Computed values

* wurtzite GaN (P63mc), Cd on Ga's site next to Ge on Ga's site, charge +1, spin 1/2, about C1 symmetry, nucleus: Ga with 4 N at 1.92 to 1.97 Å, 1.94 Å from the atom with the most spin: r2SCAN on HSE06 geometries quadrupole coupling eQVzz/h of ⁶⁹Ga -13.0 MHz, net spin on the atom (in its Voronoi cell) -0.004 electrons